Calculated properties

orthorhombic YNiGa2 (Cmcm), (010) face, no spin
functional: r2SCAN meta-GGA
E_vac − E_F: 2.84 eV

rhombohedral Ta2Cr2C3 (R-3m), (10-17) face
functional: r2SCAN meta-GGA
E_vac − E_F: 3.90 eV

rhombohedral PrTh (R-3m), (01-12) face
functional: r2SCAN meta-GGA
E_vac − E_F: 3.20 eV

TbDy2Pd (Pnma), (021) surface
functional: r2SCAN meta-GGA
E_vac − E_F: 3.23 eV